Computed values

Within r²SCAN+rVV10, NiOsTaTe$_2$ (#4) is found to have a magnetic moment per atom of 0.00 μ_B/atom. Au$_2$CdSn$_7$ (#160) was studied in DFT (r2SCAN), where its magnetic moment per atom equals 0.00 μ_B/atom. Within r²SCAN+rVV10, B$_4$S$_3$Se (#160) is found to have a magnetic moment per atom of 0.00 μ_B/atom. GeMn$_2$Na$_3$P (#99) was studied in DFT (PBE), where its magnetic moment per atom equals 0.00 μ_B/atom. Tl2CdSnS4 (Pmma) was studied in DFT (r2SCAN), where its magnetic moment per atom equals 0.00 μ_B/atom. Dy$_3$Mg$_2$MoS$_8$ (#215) was studied in DFT (r2SCAN) (remark: 4f moments left out), where its magnetic moment per atom equals 0.00 μ_B/atom. Mn$_4$Rh (#65) was studied in DFT (r2SCAN) (remark: the magnetic order is undecided), where its magnetic moment per atom equals 0.00 μ_B/atom. Within DFT (PBE), CrNi$_6$Sb (#225) is found to have a magnetic moment per atom of 0.35 μ_B/atom. Within DFT (PBE), AuPSe$_3$Tl (#12) is found to have a magnetic moment per atom of 0.00 μ_B/atom. BaI$_4$La (#15) was studied in DFT (r2SCAN), where its magnetic moment per atom equals 0.00 μ_B/atom. NaBeN (P63/mmc) was studied in DFT (PBE), where its magnetic moment per atom equals 0.00 μ_B/atom. CuO$_3$Si (#62) was studied in DFT (r2SCAN), where its magnetic moment per atom equals 0.00 μ_B/atom. Within r²SCAN+rVV10, S$_6$Si$_2$Sn (#43) is found to have a magnetic moment per atom of 0.00 μ_B/atom. Within DFT (PBEsol), Mg3Ni2Al2O8 (C2/m) is found to have a magnetic moment per atom of 0.00 μ_B/atom. Al$_3$BeCu$_2$Y$_3$ (#189) was studied in DFT (r2SCAN), where its magnetic moment per atom equals 0.00 μ_B/atom. Within r²SCAN+rVV10, Li2MgSnSe4 (P2/m) is found to have a magnetic moment per atom of 0.00 μ_B/atom.